AgAlTe2 (#122) by mBJ -> CBM effective mass 0.18 m0
B5AlN4P2 (R3), -0.5% biaxial strain in the (0001) plane by rSCAN -> CBM effective mass 0.66 m0
KSrSb (#129) by LAK (remark: doubtful) -> CBM effective mass 0.26 m0
Ga2Te5 (#87), under +1.12% shear between [001] and [100] by HSE06 hybrid DFT (remark: doubtful) -> CBM effective mass 0.20 m0